Formula & Space group & System & Functional & Remark & Result \\
\hline
hydrogen-free diamond(100) (2×1) symmetric-dimer surface & - & Cl atom (bonded to C of the surface) of reacted SiCl4 (split into Cl3Si (on C) and Cl (on C)), coverage 0.99 × 10¹⁴ cm⁻² & HSE06 ΔSCF on r²SCAN+rVV10 geometries & its lab check passed, but had no case like this; other products may be lower & Cl 2p3/2 core ionization energy (relative to the vacuum level of the surface with no adsorbate, calibrated using one experimental peak) 205.07 eV \\
beta-Ga2O3 & - & Ca(Ga)-In(Ga), charge +1, spin 1, on the Ga site with 6 O at a mean 2.00 Å and the Ga site with 6 O at a mean 2.00 Å, about C1 symmetry, nucleus: O with 2 Ga at 1.91 to 2.08 Å and 1 Ca at 2.32 Å, with the most spin & DD-PBE0 on HSE06 geometries & - & a_iso(¹⁷O) -28.3 MHz; electron–nuclear dipolar coupling constant T for ¹⁷O (A∥ = A_iso + 2T) -64.2 MHz; ¹⁷O quadrupolar coupling constant CQ -14.5 MHz; net unpaired spin inside the atomic Voronoi polyhedron 0.872 electrons \\
Mg3CdTe4 & P-43m, No. 215 & Pt(Mg), chemically ordered alloy & G0W0 from r²SCAN + r²SCAN+rVV10 relaxation energies & spin-orbit coupling matters here, and is left out; less sure for a partly filled d or f shell; a charge may not be stable; the host's gap may be too narrow; not converged with the cell's size; not checked against measurements & trap level Et − Ev (+2/+1) 0.21 eV; trap level Et − Ev (-1/-2) 2.93 eV \\
thermal ALD of TiSi2 by sequential TiI4 and then SiH4 exposures on Si/Ti-terminated C54-type TiSi2(131) (axes ordered a < b < c) & - & doses: 10 Pa for 2 s then 100 Pa for 10 s, with 5 s purges & a mean-field microkinetic model on r²SCAN+rVV10//rev-vdW-DF2 (worse than guessing on published processes) & this model missed its lab check; some by-products' volatility is assumed; saturation is unsure, as dense layers rebuild the surface; no growth of TiSi2; that may be false, as this functional puts deposition too far uphill & net Si GPC at 100 °C 0.00 atoms/nm²; net Ti GPC at 100 °C 0.00 atoms/nm²; net Si GPC at 200 °C 0.00 atoms/nm²; net Ti GPC at 200 °C 0.00 atoms/nm²; net Si GPC at 300 °C 0.0080 atoms/nm²; net Ti GPC at 300 °C 0.00 atoms/nm² \\